Calculations on the gas-phase reaction [Sc(OH)3]2 → 2 Sc(OH)3 with PBE0-D3(BJ) (remark: not checked against measurements) yield a reaction enthalpy for dissociation at 298 K of 259.2 kJ mol⁻¹ and a ΔS_rxn at 298 K and 1 bar of 176 J/(mol K). With PBE0-D3(BJ), we obtain for the gas-phase reaction [MoBr5]2 → 2 MoBr5 (remark: not checked against measurements; a ground state's spin is unsure) a reaction enthalpy for dissociation at 298 K of 54.7 kJ mol⁻¹ and a ΔS_rxn at 298 K and 1 bar of 220 J/(mol K).